First-principles data

Within HSE06, an As vacancy with added F near the Al₂O₃/In-terminated InAs(001) interface (depth 2.0 Å in InAs from interface 1, upper cation-terminated InAs(001)/Al₂O₃ interface) (remark: one site in one model; shallow levels aren't counted; includes a wider rearrangement of the stack; its depth differs with its charge) is found to have a q (E_VBM ≤ E_F ≤ E_CBM, InAs) of 2 e.